Sc6Zn7 [R-3m]
functional: HSE06
computed band gap E_g: 0.0 eV

vanadium disulfide [Pa-3], noncoplanar tetrahedral spin state
functional: HSE06
computed band gap E_g: 1.9 eV